Computed values

Formula, Case, Method, Remark, "Segregation energy E_seg (zero: solute substituting in bulk Al3Sc, negative: bound) [eV]"
Cu substituting for Al at the Σ3 (112)[1-10] symmetric tilt grain boundary in L12 Al3Sc, "substituting for Al 2.8 Å from the boundary plane, one solute atom per 1.64 nm²", r2SCAN meta-GGA, not checked against measurements, 0.03